First-principles data

Ni–ligand bond breaking in Ni(CH$_{3}$N(CH$_{3}$)CH$_{2}$CHN(CH$_{3}$)CH$_{3}$)Cl$_{2}$* to produce NiCl$_{2}$* + CH$_{3}$N(CH$_{3}$)CH$_{2}$CHN(CH$_{3}$)CH$_{3}$* on the Al/Ni-terminated NiAl(110) slab was studied in harmonic transition-state theory on RPBE//rev-vdW-DF2 (remark: the barrier may be far too high, as the path may not begin at the reactant's lowest pose), where its log10(k$_{f}$/s⁻¹) at 200 °C equals 6.0, its log10(k$_{f}$/s⁻¹) at 300 °C equals 7.4, its log10(k$_{f}$/s⁻¹) at 400 °C equals 8.4 and its 300 °C reverse rate constant per site at unit coverages, log10(k/s⁻¹) equals 5.2.
Within harmonic transition-state theory on r²SCAN+rVV10//rev-vdW-DF2, the elementary step WOCl$_{3}$* + * → WCl$_{3}$* + O* on W(110) (remark: the same calculation in rev-vdW-DF2 missed its lab check on barriers; the saddle has no imaginary mode on a rigid slab; further bonds break past the saddle) is found to have a log10(k$_{f}$/s⁻¹) at 200 °C of 6.9, a log10(k$_{f}$/s⁻¹) at 300 °C of 7.9, a log10(k$_{f}$/s⁻¹) at 400 °C of 8.6 and a 300 °C reverse rate constant per site at unit coverages, log10(k/s⁻¹) of 3.8.
Within harmonic transition-state theory on optB88-vdW//rev-vdW-DF2, the elementary step CH$_{3}$CCH* + * → CH$_{3}$CC* + H* on Ir(111) (remark: the same calculation in rev-vdW-DF2 missed its lab check on barriers) is found to have a log10(k$_{f}$/s⁻¹) at 200 °C of 1.0, a log10(k$_{f}$/s⁻¹) at 300 °C of 3.3, a log10(k$_{f}$/s⁻¹) at 400 °C of 4.9, a 300 °C reverse rate constant per site at unit coverages, log10(k/s⁻¹) of 6.4 and a common logarithm of the reaction probability per molecule striking the surface from the gas at 300 °C of 0.0.
Within harmonic transition-state theory on optB88-vdW//rev-vdW-DF2, the reaction C$_{2}$H$_{5}$* + O* → C$_{2}$H$_{4}$* + OH* on the Cu(111) surface (remark: the same calculation in rev-vdW-DF2 missed its lab check on barriers) is found to have a lg(k$_{f}$/s⁻¹) at 200 °C, site-normalised, unit coverages of 7.7, a lg(k$_{f}$/s⁻¹) at 300 °C, site-normalised, unit coverages of 8.6, a lg(k$_{f}$/s⁻¹) at 400 °C, site-normalised, unit coverages of 9.3 and a 300 °C reverse rate constant per site at unit coverages, log10(k/s⁻¹) of 4.2.
the reaction CpH* → (Cp)* + H* on Al/Co-terminated CoAl(110) was studied in harmonic transition-state theory on RPBE//rev-vdW-DF2, where its log10(k$_{f}$/s⁻¹) at 200 °C equals 6.5, its log10(k$_{f}$/s⁻¹) at 300 °C equals 7.8, its log10(k$_{f}$/s⁻¹) at 400 °C equals 8.7, its 300 °C reverse rate constant per site at unit coverages, log10(k/s⁻¹) equals 6.1 and its common logarithm of the reaction probability per molecule striking the surface from the gas at 300 °C equals -4.7.
Within harmonic transition-state theory on r²SCAN+rVV10//rev-vdW-DF2, the reaction HBr* → Br* + H* on Mo/N-terminated β-Mo2N(001) (remark: the same calculation in rev-vdW-DF2 missed its lab check on barriers; the saddle is mainly another motion than the bond's breaking) is found to have a log10(k$_{f}$/s⁻¹) at 200 °C of 12.6, a log10(k$_{f}$/s⁻¹) at 300 °C of 12.6, a log10(k$_{f}$/s⁻¹) at 400 °C of 12.6, a 300 °C reverse rate constant per site at unit coverages, log10(k/s⁻¹) of -7.9 and a common logarithm of the reaction probability per molecule striking the surface from the gas at 300 °C of 0.0.
Within harmonic transition-state theory on rev-vdW-DF2, the reaction IrCp(CO)2* → Ir(CO)2* + (Cp)* on Si-terminated IrSi(011) (axes b < a < c) (remark: this method missed its lab check on barriers) is found to have a log10(k$_{f}$/s⁻¹) at 200 °C of 12.9, a log10(k$_{f}$/s⁻¹) at 300 °C of 13.0, a log10(k$_{f}$/s⁻¹) at 400 °C of 13.1, a 300 °C reverse rate constant per site at unit coverages, log10(k/s⁻¹) of 3.3 and a common logarithm of the reaction probability per molecule striking the surface from the gas at 300 °C of 0.0.
the elementary step CH$_{3}$NCH$_{2}$* + * → CH$_{3}$NCH* + H* on θ-CuAl$_{2}$(001) with Al termination was studied in harmonic transition-state theory on rev-vdW-DF2 (remark: this method missed its lab check on barriers), where its log10(k$_{f}$/s⁻¹) at 200 °C equals 1.7, its log10(k$_{f}$/s⁻¹) at 300 °C equals 3.8, its log10(k$_{f}$/s⁻¹) at 400 °C equals 5.3, its 300 °C reverse rate constant per site at unit coverages, log10(k/s⁻¹) equals 8.2 and its common logarithm of the reaction probability per molecule striking the surface from the gas at 300 °C equals 0.0.
the reaction CH3N(CH)CH2* → CH3NCH* + CH2* on Al/Ir-terminated IrAl(110) was studied in harmonic transition-state theory on r²SCAN+rVV10//rev-vdW-DF2 (remark: the same calculation in rev-vdW-DF2 missed its lab check on barriers), where its log10(k$_{f}$/s⁻¹) at 200 °C equals 1.1, its log10(k$_{f}$/s⁻¹) at 300 °C equals 3.2, its log10(k$_{f}$/s⁻¹) at 400 °C equals 4.6 and its 300 °C reverse rate constant per site at unit coverages, log10(k/s⁻¹) equals 4.6.
NbF$_{5}$(ads) → NbF$_{4}$(ads) + F(ads) on Si-terminated NbSi$_{2}$(10$\bar{1}$2) was studied in harmonic transition-state theory on r²SCAN+rVV10//rev-vdW-DF2 (remark: the same calculation in rev-vdW-DF2 missed its lab check on barriers), where its log10(k$_{f}$/s⁻¹) at 200 °C equals 12.4, its log10(k$_{f}$/s⁻¹) at 300 °C equals 12.4, its log10(k$_{f}$/s⁻¹) at 400 °C equals 12.5, its 300 °C reverse rate constant per site at unit coverages, log10(k/s⁻¹) equals 5.9 and its common logarithm of the reaction probability per molecule striking the surface from the gas at 300 °C equals 0.0.
Al(CH$_{3}$)Br(ads) → Al(CH$_{3}$)(ads) + Br(ads) on Al-terminated Al$_{3}$Ti(110) was studied in harmonic transition-state theory on RPBE//rev-vdW-DF2, where its log10(k$_{f}$/s⁻¹) at 200 °C equals 11.1, its log10(k$_{f}$/s⁻¹) at 300 °C equals 11.3, its log10(k$_{f}$/s⁻¹) at 400 °C equals 11.5 and its 300 °C reverse rate constant per site at unit coverages, log10(k/s⁻¹) equals 11.8.
the reaction Ru(acac)2(CO)2* → Ru(CH3C(O)CC(CH3)O)(acac)(CO)2* + H* on Al-terminated RuAl(100) (acac: acetylacetonate) was studied in harmonic transition-state theory on optB88-vdW//rev-vdW-DF2 (remark: the same calculation in rev-vdW-DF2 missed its lab check on barriers), where its log10(k$_{f}$/s⁻¹) at 200 °C equals 5.4, its log10(k$_{f}$/s⁻¹) at 300 °C equals 6.8, its log10(k$_{f}$/s⁻¹) at 400 °C equals 7.8 and its common logarithm of the reaction probability per molecule striking the surface from the gas at 300 °C equals 0.0.
the reaction MoO2Cl2* → MoOCl2* + O* on Mo(110) precovered with 5.3 Cl per nm² (1.12 nm² cell) was studied in harmonic transition-state theory on optB88-vdW//rev-vdW-DF2 (remark: the same calculation in rev-vdW-DF2 missed its lab check on clean surfaces' barriers; the layer rearranges into a higher form than its reference, and a lower one may exist; an adsorbed state may be short-lived; it may split as it lands; may be too fast, as any rise to the separated fragments isn't counted), where its log10(k$_{f}$/s⁻¹) at 200 °C equals 10.0, its log10(k$_{f}$/s⁻¹) at 300 °C equals 10.4 and its log10(k$_{f}$/s⁻¹) at 400 °C equals 10.8.
the reaction Rh(EtCp)(chd)* → Rh(cyclo[C(CHCH3)CHCHCHCH])(chd)* + H* on Rh(111) (chd: 1,3-cyclohexadiene) was studied in harmonic transition-state theory on rev-vdW-DF2 (remark: this method missed its lab check on barriers), where its log10(k$_{f}$/s⁻¹) at 200 °C equals 10.4, its log10(k$_{f}$/s⁻¹) at 300 °C equals 10.8, its log10(k$_{f}$/s⁻¹) at 400 °C equals 11.2, its 300 °C reverse rate constant per site at unit coverages, log10(k/s⁻¹) equals -7.4 and its common logarithm of the reaction probability per molecule striking the surface from the gas at 300 °C equals 0.0.
the reaction SiH2N(C(CH3)(NCH3))(CH3)* → SiHN(C(CH3)(NCH3))(CH3)* + H* on Ru(10-15) was studied in harmonic transition-state theory on optB88-vdW//rev-vdW-DF2 (remark: the same calculation in rev-vdW-DF2 missed its lab check on barriers), where its log10(k$_{f}$/s⁻¹) at 200 °C equals 12.9, its log10(k$_{f}$/s⁻¹) at 300 °C equals 13.1, its log10(k$_{f}$/s⁻¹) at 400 °C equals 13.1 and its 300 °C reverse rate constant per site at unit coverages, log10(k/s⁻¹) equals 7.8.
SiI$_{3}$OCH(CH$_{3}$)$_{2}$* dissociation into SiI$_{2}$OCH(CH$_{3}$)$_{2}$* and I* on the Si-terminated C49-TiSi$_{2}$(021) surface (a < c < b) was studied in harmonic transition-state theory on RPBE//rev-vdW-DF2 (remark: the reactant is unbound in this method, so this means little), where its log10(k$_{f}$/s⁻¹) at 200 °C equals 11.8, its log10(k$_{f}$/s⁻¹) at 300 °C equals 11.9 and its log10(k$_{f}$/s⁻¹) at 400 °C equals 12.0.